LDA on r²SCAN+rVV10 geometries run on unsupported 6-cation-layer HfO₂ (001) slab cleaved from the monoclinic P21/c phase, 2 × 1 lateral supercell, no passivation, Nd_Hf ×2 and V_O ×1 per 53 Å² cell, dopants in the outermost cation plane (remark: the same calculation in r2SCAN+rVV10 missed its lab check; includes a lasting rearrangement of the host; the doped film is only metastable with the dopants in the middle) finished: energy of segregation from the centre of the film (negative if favourable) = -1.664 eV per Nd
HSE06 ΔSCF on r²SCAN+rVV10 geometries run on α-cristobalite SiO₂(101) surface with 2.4 OSi(CH3)3 and 2.4 OH groups per nm², F atom (bonded to C of the surface) of reacted ClF3 (split into CH3Cl (with CH3 from the slab, with no bond to the surface), CH3F (with CH3 from the slab, with no bond to the surface) and 2 × F (on Si)), 0.61 nm⁻² coverage (remark: not checked against measurements; one of several forms of this termination; other products may be lower) finished: F 1s core-level shift vs. the mean of the 3 F atoms bonded to Cl in gas-phase ClF₃ = -1.56 eV